First-principles data

[r2SCANh] Al₄InN₅ [I4̄]: energy of formation = -1.30 eV per atom
[r2SCAN0] Ba₂O₉Si₂Y₂ [P2₁/c]: energy of formation = -3.50 eV per atom
[DFT (r2SCAN)] B₂O₆Zn₃ [R3c]: energy of formation = -2.07 eV per atom
[DFT (r2SCAN)] GaInO₃ [Pna2₁]: energy of formation = -1.93 eV per atom
[DFT (r2SCAN)] NiRh₃ [Pm3̄m]: energy of formation = 0.02 eV per atom
[r2SCANh] Ag₁₅Ge₂N₃₂P₁₅ [P2]: energy of formation = -0.15 eV per atom
[DFT (r2SCAN)] BaCsI₃ [Pnma]: energy of formation = -1.96 eV per atom
[DFT (r2SCAN)] Ba₃O₁₃Tb₆ [P2₁/m], spin-paired calculation: energy of formation = -3.39 eV per atom
[DFT (r2SCAN)] Ba₂P₂Zn [Ibam]: energy of formation = -1.11 eV per atom
[DFT (r2SCAN)] B₈N₈O₆Ti₃ [P3̄]: energy of formation = -2.02 eV per atom
[HSE06+D3] AgIn₂SbTe₂ [I4̄m2]: energy of formation = -0.23 eV per atom
[hybrid DFT (HSE06)] Be₃S₂Se [Cmc2₁]: energy of formation = -1.10 eV per atom
[DFT (r2SCAN)] As₃CsIr₂Ru [F222]: energy of formation = -0.51 eV per atom
[hybrid DFT (HSE06)] Cd₈GeO₁₆Si₃ [C222]: energy of formation = -1.78 eV per atom
[DFT (r2SCAN)] CaScHf2N4 [R-3m]: energy of formation = -1.97 eV per atom
[DFT (r2SCAN)] Sc5Co4Ni4Si2 [I41/a]: energy of formation = -0.54 eV per atom
[DFT (r2SCAN)] Ni5Pt6 [R-3m]: energy of formation = -0.09 eV per atom
[hybrid DFT (HSE06)] phenacite (Be₂O₄Si): energy of formation = -2.90 eV per atom [measured: formation enthalpy -512.5 kcal/mol, or -3.175 eV/atom (phenacite, 298 K)]
[DFT (r2SCAN)] Zr16O7N17 [P1]: energy of formation = -2.28 eV per atom
[DFT (PBEsol)] GaIr₃Si₂Zr₃ [P6̄2m]: energy of formation = -1.05 eV per atom
[r2SCAN+U+rVV10] GeO₅W [P4/n]: energy of formation = -2.03 eV per atom
[r2SCAN+rVV10] O₃RaSn [P6₃/mmc]: energy of formation = -2.46 eV per atom
[DFT (r2SCAN)] VNiB [Cmcm]: energy of formation = -0.58 eV per atom
[DFT (r2SCAN)] Ba₂PdSi [R3m]: energy of formation = -0.60 eV per atom
[r2SCANh] Ca₇NiO₄₈Sr₁₆TiW₇ [P1]: energy of formation = -2.97 eV per atom
[DFT (r2SCAN)] TiVB2C [R-3m]: energy of formation = -0.87 eV per atom
[r2SCAN+rVV10] B₆ErHoW [P6mm]: energy of formation = -0.63 eV per atom
[DFT (r2SCAN)] MgNb₃O₆ [P6̄2m]: energy of formation = -2.70 eV per atom
[hybrid DFT (HSE06)] Bi₂O₇Sr₂ [Imma]: energy of formation = -1.67 eV per atom
[r2SCAN+rVV10] As₄CdMgSi₂ [I4̄]: energy of formation = -0.30 eV per atom
[DFT (r2SCAN)] Cs₂Mg₂O₁₂PtSb₂Ti [P2₁/m], spin-paired calculation: energy of formation = -2.04 eV per atom
[r2SCAN+rVV10] BiCs₃S₄ [Pnma]: energy of formation = -0.98 eV per atom